Relaxed structures from a DFT study of these cases:
- an O vacancy with added H near the interface of monoclinic HfO2(001) on amorphous SiO2
- an O vacancy near the interface of monoclinic HfO2(001) on amorphous SiO2

They can include metastable forms and reference structures, such as a clean host or a free molecule. Learned potentials proposed many of the starting structures, and made any amorphous part.

A periodic cell (HHf50O177Si39, charge +3), relaxed in r2SCAN:
267
Lattice="11.4649 0 0 0.1224 11.5557 0 0 0 26.6217" pbc="T T T"
O 7.918 8.765 0.033
O 10.538 1.854 0.089
O 0.521 4.114 0.136
O 2.895 8.666 0.114
O 3.509 11.369 0.117
O 1.249 6.774 0.232
O 6.211 4.546 0.272
O 2.793 2.326 0.54
O 9.652 5.328 0.471
O 0.603 9.344 0.485
O 7.467 0.225 0.64
Hf 5.699 11.4 0.668
Hf 10.066 9.043 0.939
Hf 3.105 6.768 1.188
Hf 0.777 2.228 1.26
Hf 7.922 4.504 1.279
Hf 9.16 0.761 1.385
Hf 4.658 3.161 1.475
Hf 11.501 5.543 1.633
Hf 2.412 10.137 1.563
Hf 6.995 8.054 1.72
O 1.208 0.318 1.786
O 8.332 2.673 1.752
O 3.662 4.93 1.829
O 5.838 9.643 1.804
O 10.599 7.36 2.014
O 5.434 1.417 2.38
O 7.763 6.173 2.413
O 10.128 10.646 2.393
O 0.872 3.775 2.594
O 3.228 8.332 2.567
O 10.802 1.713 2.734
O 6.307 3.981 2.724
O 8.552 8.671 2.715
O 1.673 6.254 2.767
O 3.884 10.9 2.794
O 3.502 2.816 3.2
O 10.223 5.062 3.169
O 5.681 7.404 3.151
O 8.139 0.546 3.26
O 1.233 9.727 3.26
Hf 7.126 2.261 3.692
Hf 4.825 9.295 3.741
Hf 0.332 11.545 3.688
Hf 2.585 4.579 3.769
Hf 9.491 6.95 3.766
Hf 3.967 1.006 4.072
Hf 8.658 10.326 4.141
Hf 10.839 3.302 4.205
Hf 6.268 5.635 4.163
Hf 1.737 7.947 4.19
O 1.934 0.752 4.415
O 6.646 9.905 4.426
O 8.833 3.007 4.485
O 4.305 5.289 4.508
O 11.224 7.485 4.579
O 5.868 1.287 5.023
O 10.539 10.546 5.05
O 1.299 3.611 5.125
O 8.181 5.913 5.066
O 3.636 8.238 5.135
O 11.146 1.463 5.335
O 6.578 3.773 5.341
O 8.954 8.368 5.349
O 4.383 10.702 5.333
O 2.056 6.063 5.388
O 3.589 2.043 5.884
O 10.471 4.396 5.926
O 5.922 6.668 5.925
O 1.34 8.968 5.915
O 8.252 11.293 5.903
Hf 1.586 1.713 6.328
Hf 6.255 10.931 6.324
Hf 8.455 4.033 6.36
Hf 3.908 6.332 6.401
Hf 10.824 8.599 6.389
Hf 5.31 2.736 6.745
Hf 9.891 0.403 6.752
Hf 0.754 5.044 6.832
Hf 7.672 7.332 6.801
Hf 3.102 9.637 6.777
O 2.146 11.429 7.044
O 8.963 2.224 7.12
O 6.72 9.117 7.101
O 4.399 4.54 7.155
O 11.32 6.848 7.242
O 6.188 1.013 7.645
O 10.867 10.248 7.646
O 1.642 3.322 7.716
O 8.551 5.633 7.732
O 3.992 7.929 7.752
O 0.085 1.257 7.944
O 4.766 10.488 7.928
O 7 3.595 7.977
O 2.43 5.886 8.028
O 9.329 8.169 8.014
O 8.799 0.055 8.504
O 4.258 2.412 8.525
O 1.991 9.274 8.498
O 11.133 4.682 8.604
O 6.624 6.997 8.629
Hf 7.897 1.854 8.928
Hf 1.079 11.092 8.909
Hf 3.315 4.195 9.007
Hf 5.649 8.787 8.969
Hf 10.212 6.499 9.095
Hf 4.679 0.58 9.312
Hf 0.145 2.872 9.404
Hf 9.361 9.801 9.392
Hf 7.079 5.187 9.459
Hf 2.477 7.534 9.491
O 2.689 0.236 9.672
O 7.372 9.499 9.732
O 9.621 2.411 9.861
O 5.081 4.86 9.871
O 0.514 7.065 9.929
O 6.575 0.83 10.249
O 11.25 10.116 10.205
O 2.017 3.166 10.309
O 8.959 5.349 10.367
O 4.426 7.72 10.383
O 0.446 0.98 10.548
O 7.32 3.277 10.533
O 5.119 10.222 10.515
O 2.825 5.597 10.639
O 9.674 7.915 10.703
O 4.299 1.609 11.069
O 2.103 8.822 11.104
O 8.952 10.947 11.124
O 11.239 3.847 11.254
O 6.708 6.102 11.492
Hf 2.292 1.203 11.563
Hf 9.199 3.604 11.61
Hf 7.041 10.457 11.623
Hf 4.696 5.896 11.66
Hf 0.097 8.235 11.729
Hf 6.113 2.183 11.815
Hf 3.85 9.456 11.924
Hf 10.736 11.528 11.853
Hf 1.541 4.583 12.061
O 3.011 11.128 12.346
Hf 8.381 7.023 12.42
O 7.507 8.757 12.376
O 4.994 3.847 12.491
O 1.449 6.863 12.58
O 10.971 9.816 12.705
O 9.625 1.655 12.789
O 7.205 0.659 12.877
O 2.531 2.883 12.865
O 4.003 7.68 12.992
O 0.693 0.65 13.14
O 7.595 3.062 13.051
O 9.328 4.939 13.079
O 5.443 10.508 13.088
O 10.456 7.066 13.162
O 3.265 5.376 13.279
O 4.763 1.588 13.614
Si 3.99 3.1 13.571
Si 2.703 6.874 13.606
Si 8.241 1.696 13.662
O 0.441 4.765 13.653
Si 10.561 5.582 13.944
Si 5.023 0.037 14.266
O 1.591 9.823 14.255
O 8.024 6.921 14.367
Si 0.833 11.294 14.477
O 10.779 11.035 15.033
O 3.912 3.554 15.07
O 2.291 7.405 15.073
O 3.92 11.004 15.092
O 8.205 1.668 15.277
O 6.14 0.244 15.395
O 10.38 5.414 15.534
Si 1.582 8.797 15.534
O 8.929 9.121 15.498
O 1.529 0.421 15.712
Si 8.183 7.688 15.771
O 11.489 8.632 15.901
Si 10.321 9.775 15.969
Si 6.893 1.383 16.251
Si 2.894 11.114 16.325
O 6.006 2.738 16.437
O 6.727 7.903 16.408
Si 4.621 3.593 16.514
O 2.398 9.599 16.694
O 4.814 5.16 16.841
O 8.985 6.919 16.978
Si 10.217 5.88 17.074
O 3.527 2.968 17.512
O 10.203 10.312 17.47
O 3.424 0.313 17.58
O 0.098 6.617 17.587
O 4.53 7.729 17.642
O 7.214 0.781 17.712
Si 6.033 8.349 17.782
Si 4.159 6.171 17.933
O 6.261 9.935 17.888
O 2.574 5.989 18.037
O 9.99 4.681 18.181
Si 3.075 1.692 18.372
O 1.497 1.697 18.682
Si 1.183 6.365 18.748
Si 7.026 11.088 18.727
Si 10.052 10.561 19.043
O 6.601 7.723 19.189
O 4.848 5.745 19.339
O 10.738 0.345 19.428
O 8.46 10.657 19.369
Si 10.702 4.362 19.632
O 1.366 7.69 19.645
O 3.97 1.747 19.702
O 0.648 5.157 19.682
Si 0.368 1.456 19.819
O 10.754 9.352 19.876
O 5.977 11.426 19.91
O 10.989 2.816 19.956
Si 6.086 6.471 20.062
O 7.312 5.452 20.277
O 1.818 10.124 20.445
Si 0.733 8.908 20.462
Si 4.81 0.805 20.695
O 9.773 4.858 20.871
O 1.165 1.008 21.189
Si 8.309 5.033 21.468
O 3.671 0.002 21.563
O 5.78 1.747 21.578
O 5.508 6.85 21.556
Si 2.191 11.253 21.556
O 0.535 8.491 22.034
O 7.71 3.653 22.136
O 5.142 4.223 22.093
Si 6.224 3.042 22.385
Si 5.065 5.745 22.639
O 8.332 6.247 22.589
O 1.717 10.633 23.016
O 3.655 5.99 23.354
Si 0.762 9.351 23.368
O 6.109 5.808 23.903
Si 7.468 6.662 23.886
O 6.121 2.542 23.951
O 10.809 9.817 23.991
O 7.125 8.213 24.167
O 10.184 0.745 24.325
O 11.465 3.007 24.44
O 8.303 10.463 24.487
O 1.375 8.409 24.561
O 3.6 1.515 24.654
O 1.894 4.851 24.688
Si 3.419 5.319 24.807
O 10.813 5.5 24.757
Si 9.837 10.809 24.777
Si 4.889 2.48 24.957
O 4.3 3.977 25.128
Si 0.454 4.395 25.131
Si 11.175 1.631 25.194
O 8.234 6.114 25.221
Si 7.281 9.442 25.217
O 1.173 1.027 25.694
Si 9.759 6.251 25.704
O 5.958 10.217 25.688
Si 2.788 1.122 25.997
H 5.992 4.803 25.982
O 3.816 6.287 26.025
O 10.25 7.738 25.995
Si 1.408 8.28 26.145
O 9.968 10.788 26.414
O 5.333 1.945 26.452

A periodic cell (HHf50O177Si39, charge +3), relaxed in r2SCAN:
267
Lattice="11.4649 0 0 0.1224 11.5557 0 0 0 26.6217" pbc="T T T"
O 7.86 8.761 0.004
O 10.534 1.836 0.097
O 0.512 4.117 0.143
O 2.885 8.697 0.083
O 3.538 11.361 0.088
O 1.233 6.795 0.233
O 6.187 4.392 0.374
O 2.8 2.325 0.55
O 9.631 5.341 0.491
O 0.599 9.362 0.491
O 7.399 0.094 0.674
Hf 5.609 11.527 0.94
Hf 10.07 9.047 0.953
Hf 3.094 6.786 1.171
Hf 0.783 2.235 1.257
Hf 7.834 4.47 1.277
Hf 9.105 0.749 1.383
Hf 4.761 3.287 1.406
Hf 11.485 5.545 1.634
Hf 2.413 10.15 1.557
Hf 6.986 8.022 1.721
O 1.22 0.322 1.784
O 8.278 2.616 1.763
O 3.66 4.965 1.818
O 5.798 9.598 1.757
O 10.604 7.374 2.021
O 5.48 1.444 2.377
O 7.75 6.176 2.429
O 10.135 10.656 2.394
O 3.236 8.36 2.55
O 0.887 3.778 2.595
O 10.804 1.72 2.735
O 8.544 8.683 2.691
O 3.967 10.969 2.716
O 6.322 3.978 2.837
O 1.674 6.271 2.762
O 3.571 2.864 3.224
O 10.26 5.085 3.208
O 5.701 7.429 3.196
O 8.137 0.535 3.27
O 1.268 9.751 3.268
Hf 0.21 0.006 3.686
Hf 7.167 2.277 3.736
Hf 4.83 9.306 3.732
Hf 2.607 4.586 3.76
Hf 9.491 6.955 3.766
Hf 3.96 1.063 4.084
Hf 8.668 10.319 4.146
Hf 10.867 3.312 4.209
Hf 6.287 5.646 4.189
Hf 1.742 7.947 4.19
O 1.945 0.775 4.405
O 6.644 9.928 4.406
O 8.862 3.018 4.504
O 4.315 5.32 4.514
O 11.224 7.511 4.576
O 5.869 1.301 5.03
O 10.549 10.556 5.05
O 1.322 3.618 5.127
O 8.201 5.924 5.09
O 3.644 8.246 5.127
O 11.158 1.468 5.338
O 8.954 8.382 5.344
O 4.375 10.711 5.312
O 6.61 3.781 5.394
O 2.059 6.077 5.391
O 3.597 2.044 5.909
O 10.494 4.394 5.942
O 1.348 8.968 5.918
O 8.255 11.297 5.904
O 5.933 6.668 5.957
Hf 1.59 1.725 6.337
Hf 6.252 10.944 6.316
Hf 8.479 4.045 6.387
Hf 3.915 6.341 6.404
Hf 10.832 8.607 6.388
Hf 9.896 0.409 6.754
Hf 5.325 2.748 6.762
Hf 0.768 5.055 6.836
Hf 7.681 7.343 6.813
Hf 3.107 9.646 6.771
O 2.144 11.434 7.037
O 8.971 2.228 7.13
O 6.72 9.128 7.092
O 4.402 4.546 7.162
O 11.324 6.855 7.243
O 6.198 1.018 7.65
O 10.876 10.256 7.646
O 1.651 3.33 7.722
O 8.563 5.643 7.752
O 3.999 7.942 7.75
O 0.092 1.266 7.947
O 4.769 10.502 7.918
O 7.015 3.601 8.004
O 2.439 5.896 8.034
O 9.337 8.179 8.013
O 8.81 0.062 8.507
O 4.275 2.425 8.541
O 2.001 9.284 8.499
O 11.143 4.692 8.614
O 6.638 7.011 8.643
Hf 7.907 1.858 8.94
Hf 1.085 11.098 8.909
Hf 3.323 4.204 9.015
Hf 5.654 8.797 8.966
Hf 10.219 6.506 9.1
Hf 4.688 0.587 9.315
Hf 0.152 2.881 9.409
Hf 9.369 9.807 9.392
Hf 7.086 5.196 9.475
Hf 2.485 7.544 9.492
O 2.696 0.248 9.666
O 7.378 9.514 9.725
O 9.629 2.417 9.87
O 5.088 4.867 9.88
O 0.523 7.074 9.931
O 11.258 10.123 10.206
O 6.583 0.837 10.256
O 2.024 3.173 10.312
O 8.967 5.362 10.385
O 4.433 7.728 10.385
O 0.453 0.985 10.549
O 7.33 3.284 10.549
O 5.123 10.23 10.511
O 2.831 5.604 10.646
O 9.682 7.925 10.701
O 4.307 1.611 11.074
O 2.11 8.827 11.106
O 8.959 10.954 11.126
O 11.246 3.85 11.261
O 6.711 6.103 11.5
Hf 2.3 1.206 11.561
Hf 9.206 3.605 11.622
Hf 7.048 10.461 11.62
Hf 4.699 5.9 11.67
Hf 0.105 8.242 11.729
Hf 6.119 2.187 11.825
Hf 3.86 9.457 11.923
Hf 10.742 11.534 11.854
Hf 1.547 4.587 12.064
O 3.016 11.128 12.341
Hf 8.388 7.024 12.413
O 7.512 8.758 12.366
O 4.997 3.849 12.505
O 1.455 6.87 12.585
O 10.976 9.822 12.705
O 9.63 1.658 12.797
O 7.211 0.66 12.883
O 2.533 2.883 12.862
O 4.009 7.681 12.995
O 0.7 0.654 13.14
O 7.6 3.063 13.064
O 9.334 4.941 13.087
O 5.451 10.507 13.087
O 10.461 7.07 13.156
O 3.269 5.379 13.29
O 4.768 1.584 13.614
Si 3.988 3.092 13.575
Si 2.708 6.878 13.612
Si 8.245 1.696 13.671
O 0.449 4.77 13.657
Si 10.569 5.589 13.943
Si 5.028 0.034 14.265
O 1.595 9.826 14.257
O 8.023 6.921 14.358
Si 0.839 11.298 14.476
O 10.784 11.04 15.032
O 3.882 3.519 15.08
O 2.297 7.411 15.079
O 3.923 10.998 15.087
O 8.206 1.665 15.287
O 6.141 0.242 15.398
O 10.388 5.429 15.532
Si 1.586 8.803 15.537
O 8.933 9.119 15.484
O 1.536 0.427 15.71
Si 8.179 7.689 15.761
O 11.492 8.636 15.902
Si 10.321 9.776 15.961
Si 6.889 1.383 16.255
Si 2.9 11.118 16.321
O 6.001 2.74 16.431
O 6.721 7.914 16.392
Si 4.613 3.59 16.511
O 2.398 9.607 16.699
O 4.796 5.166 16.799
O 8.972 6.918 16.972
Si 10.209 5.886 17.07
O 3.54 2.979 17.541
O 10.187 10.313 17.46
O 3.441 0.323 17.569
O 0.079 6.63 17.599
O 4.521 7.729 17.622
O 7.2 0.783 17.72
Si 6.024 8.347 17.768
Si 4.147 6.17 17.902
O 6.25 9.933 17.884
O 2.562 5.994 18.016
O 9.987 4.672 18.161
Si 3.078 1.689 18.375
O 1.497 1.677 18.669
Si 1.176 6.359 18.743
Si 7.015 11.083 18.728
Si 10.042 10.55 19.035
O 6.589 7.712 19.171
O 4.846 5.723 19.296
O 10.736 0.326 19.428
O 8.45 10.65 19.366
Si 10.698 4.346 19.61
O 3.953 1.727 19.72
O 0.646 5.138 19.664
O 1.363 7.672 19.657
Si 0.365 1.442 19.805
O 10.985 2.8 19.93
O 10.743 9.332 19.857
O 5.968 11.412 19.916
Si 6.07 6.455 20.036
O 7.3 5.442 20.261
O 1.802 10.111 20.444
Si 0.717 8.895 20.456
Si 4.8 0.786 20.706
O 9.762 4.833 20.844
O 1.162 1.001 21.179
Si 8.3 5.008 21.444
O 5.463 6.833 21.516
O 5.765 1.715 21.603
Si 2.176 11.242 21.551
O 3.784 11.526 21.572
O 0.504 8.487 22.029
O 7.695 3.63 22.108
O 5.124 4.2 22.062
Si 6.21 3.031 22.384
Si 5.047 5.723 22.608
O 8.346 6.217 22.567
O 1.694 10.626 23.013
O 3.65 5.965 23.351
Si 0.725 9.352 23.359
O 6.104 5.797 23.846
Si 7.471 6.614 23.859
O 6.12 2.555 23.955
O 10.765 9.816 23.975
O 7.133 8.193 24.1
O 10.182 0.748 24.331
O 11.461 3.014 24.452
O 8.271 10.481 24.499
O 3.621 1.505 24.648
O 1.342 8.423 24.558
O 1.885 4.879 24.702
Si 3.428 5.31 24.817
O 10.806 5.513 24.774
Si 9.821 10.819 24.778
Si 4.902 2.492 24.977
Si 0.45 4.407 25.138
H 5.09 9.92 25.073
Si 11.178 1.634 25.203
O 4.249 3.951 25.166
O 8.229 6.125 25.207
Si 7.324 9.373 25.176
O 5.887 10.128 25.577
O 1.184 1.031 25.692
Si 9.74 6.247 25.725
Si 2.805 1.142 25.997
O 3.798 6.32 26.011
O 10.216 7.749 26.009
Si 1.391 8.293 26.142
O 9.936 10.783 26.411
O 5.325 1.895 26.457

A periodic cell (HHf50O177Si39, charge +3), relaxed in r2SCAN:
267
Lattice="11.4649 0 0 0.1224 11.5557 0 0 0 26.6217" pbc="T T T"
O 7.878 8.755 0.017
O 10.53 1.848 0.094
O 0.493 4.119 0.127
O 2.843 8.662 0.086
O 3.478 11.361 0.104
O 1.172 6.781 0.193
O 6.178 4.346 0.38
O 2.795 2.329 0.534
O 9.594 5.352 0.495
O 0.58 9.361 0.479
O 7.465 0.17 0.673
Hf 5.684 11.434 0.672
Hf 10.057 9.051 0.932
Hf 3.031 6.751 1.094
Hf 0.789 2.233 1.241
Hf 7.813 4.469 1.297
Hf 9.159 0.758 1.385
Hf 4.749 3.228 1.398
Hf 2.409 10.143 1.528
Hf 11.45 5.534 1.621
Hf 6.997 8.059 1.658
O 1.197 0.306 1.771
O 8.309 2.63 1.778
O 3.674 4.976 1.816
O 5.818 9.603 1.825
O 10.575 7.37 2.018
O 5.459 1.435 2.362
O 10.146 10.634 2.399
O 7.69 6.198 2.477
O 3.288 8.287 2.544
O 0.871 3.779 2.582
O 10.815 1.71 2.739
O 1.641 6.265 2.741
O 8.517 8.681 2.692
O 6.327 3.95 2.847
O 3.885 10.947 2.766
O 3.542 2.872 3.21
O 10.232 5.074 3.205
H 4.665 7.062 3.192
O 5.597 7.333 3.18
O 8.158 0.512 3.269
O 1.281 9.725 3.255
Hf 7.166 2.218 3.699
Hf 2.599 4.597 3.736
Hf 0.348 11.547 3.678
Hf 9.489 6.951 3.761
Hf 4.806 9.415 3.756
Hf 3.975 1.081 4.046
Hf 8.682 10.303 4.145
Hf 10.857 3.298 4.202
Hf 1.743 7.937 4.176
Hf 6.362 5.512 4.262
O 1.949 0.779 4.395
O 6.645 9.891 4.427
O 8.848 3.003 4.514
O 4.328 5.361 4.476
O 11.228 7.499 4.57
O 5.878 1.294 5.03
O 10.559 10.538 5.048
O 1.319 3.62 5.113
O 8.239 5.898 5.121
O 3.663 8.261 5.113
O 11.161 1.455 5.336
O 8.958 8.369 5.342
O 4.385 10.739 5.331
O 6.612 3.775 5.414
O 2.077 6.073 5.382
O 3.604 2.053 5.889
O 1.359 8.95 5.914
O 8.264 11.286 5.902
O 10.503 4.367 5.952
O 5.954 6.652 5.954
Hf 1.6 1.718 6.321
Hf 6.269 10.932 6.332
Hf 8.506 4.015 6.409
Hf 3.931 6.336 6.4
Hf 10.842 8.591 6.386
Hf 9.911 0.391 6.754
Hf 5.321 2.724 6.77
Hf 0.781 5.042 6.829
Hf 7.694 7.329 6.827
Hf 3.11 9.64 6.776
O 2.152 11.427 7.033
O 8.988 2.206 7.145
O 4.412 4.538 7.148
O 6.735 9.116 7.105
O 11.331 6.839 7.238
O 10.888 10.24 7.644
O 6.205 1.003 7.658
O 1.66 3.321 7.712
O 4.009 7.931 7.745
O 8.573 5.624 7.768
O 0.1 1.256 7.945
O 4.778 10.487 7.925
O 7.027 3.579 8.011
O 2.449 5.886 8.029
O 9.348 8.165 8.015
O 8.816 0.042 8.507
O 4.273 2.41 8.535
O 2.009 9.274 8.497
O 11.155 4.68 8.612
O 6.645 6.996 8.647
Hf 1.091 11.091 8.908
Hf 7.918 1.84 8.951
Hf 3.328 4.196 9.012
Hf 5.663 8.784 8.973
Hf 10.229 6.491 9.103
Hf 4.694 0.573 9.322
Hf 0.161 2.87 9.406
Hf 9.376 9.793 9.398
Hf 7.096 5.18 9.482
Hf 2.492 7.534 9.493
O 2.703 0.234 9.667
O 7.385 9.499 9.733
O 9.639 2.403 9.876
O 5.094 4.854 9.878
O 0.532 7.064 9.931
O 11.265 10.115 10.205
O 6.589 0.824 10.263
O 2.031 3.165 10.305
O 8.978 5.351 10.392
O 4.44 7.717 10.385
O 0.461 0.976 10.546
O 5.131 10.22 10.517
O 7.34 3.271 10.555
O 2.838 5.595 10.644
O 9.692 7.913 10.703
O 4.313 1.607 11.071
O 2.118 8.817 11.105
O 8.966 10.944 11.128
O 11.255 3.84 11.262
O 6.717 6.091 11.502
Hf 2.305 1.199 11.56
Hf 9.216 3.595 11.629
Hf 7.056 10.451 11.629
Hf 4.705 5.89 11.671
Hf 0.113 8.231 11.731
Hf 6.127 2.177 11.83
Hf 3.865 9.45 11.928
Hf 10.75 11.526 11.854
Hf 1.551 4.582 12.068
O 3.026 11.123 12.341
Hf 8.397 7.013 12.42
O 7.52 8.746 12.37
O 5.003 3.842 12.505
O 1.463 6.86 12.585
O 10.986 9.813 12.702
O 9.638 1.651 12.8
O 7.221 0.651 12.887
O 2.539 2.877 12.856
O 4.015 7.673 12.997
O 0.712 0.651 13.132
O 7.607 3.054 13.068
O 9.341 4.931 13.094
O 5.457 10.5 13.094
O 10.47 7.059 13.16
O 3.275 5.372 13.292
O 4.774 1.578 13.608
Si 3.992 3.086 13.573
Si 2.714 6.871 13.617
Si 8.254 1.688 13.677
O 0.455 4.763 13.662
Si 10.575 5.58 13.953
Si 5.034 0.031 14.271
O 1.602 9.828 14.256
O 8.039 6.919 14.363
Si 0.847 11.3 14.473
O 10.787 11.049 15.014
O 3.876 3.506 15.077
O 2.295 7.414 15.078
O 3.926 11.003 15.091
O 8.215 1.663 15.292
O 6.146 0.249 15.4
O 10.39 5.42 15.542
Si 1.589 8.808 15.54
O 8.939 9.13 15.472
O 1.538 0.431 15.707
Si 8.194 7.699 15.761
O 11.494 8.654 15.909
Si 10.322 9.794 15.957
Si 6.893 1.393 16.257
Si 2.902 11.127 16.326
O 6.008 2.754 16.418
O 6.734 7.917 16.387
Si 4.616 3.599 16.503
O 2.403 9.613 16.699
O 4.792 5.18 16.767
O 8.998 6.941 16.971
Si 10.224 5.898 17.079
O 10.18 10.351 17.447
O 3.549 2.995 17.541
O 3.433 0.339 17.571
O 0.11 6.63 17.582
O 4.535 7.738 17.616
O 7.196 0.802 17.724
Si 6.038 8.359 17.762
Si 4.167 6.177 17.892
O 6.267 9.945 17.869
O 2.584 5.999 18.032
O 9.99 4.707 18.191
Si 3.08 1.709 18.378
O 1.499 1.713 18.672
Si 1.195 6.379 18.744
Si 7.017 11.095 18.728
Si 10.047 10.586 19.026
O 6.605 7.73 19.165
O 4.894 5.714 19.264
O 10.736 0.366 19.416
O 8.456 10.674 19.364
Si 10.704 4.386 19.641
O 1.378 7.71 19.631
O 3.963 1.744 19.715
O 0.654 5.177 19.683
Si 0.367 1.476 19.81
O 10.76 9.367 19.834
O 10.992 2.837 19.95
O 5.957 11.408 19.907
Si 6.09 6.469 20.029
O 7.329 5.475 20.276
Si 0.732 8.928 20.438
O 1.816 10.145 20.435
Si 4.809 0.802 20.702
O 9.781 4.878 20.883
O 1.163 1.027 21.179
Si 8.312 5.051 21.478
O 5.45 6.848 21.492
O 3.666 0.008 21.576
O 5.803 1.739 21.561
Si 2.183 11.27 21.553
O 5.143 4.216 22.035
O 0.508 8.512 22.006
O 7.712 3.663 22.127
Si 6.226 3.048 22.366
Si 5.036 5.737 22.583
O 8.325 6.261 22.6
O 1.682 10.651 23.005
O 3.614 5.938 23.292
Si 0.721 9.371 23.341
O 6.067 5.832 23.839
O 6.105 2.549 23.927
Si 7.426 6.666 23.881
O 10.762 9.827 23.961
O 7.082 8.229 24.149
O 10.161 0.751 24.328
O 11.423 3.016 24.434
O 1.326 8.427 24.536
O 8.265 10.48 24.49
O 3.591 1.494 24.627
O 1.842 4.87 24.657
Si 3.391 5.285 24.755
O 10.754 5.502 24.767
Si 9.804 10.816 24.766
Si 4.878 2.479 24.934
O 4.223 3.937 25.112
Si 0.412 4.408 25.118
Si 11.156 1.638 25.191
O 8.181 6.15 25.228
Si 7.235 9.452 25.195
O 1.163 1.052 25.691
Si 9.702 6.254 25.719
O 5.925 10.221 25.703
Si 2.787 1.133 25.981
O 3.748 6.287 25.959
O 10.213 7.746 25.997
Si 1.348 8.29 26.116
O 5.311 1.876 26.413
O 9.944 10.784 26.404
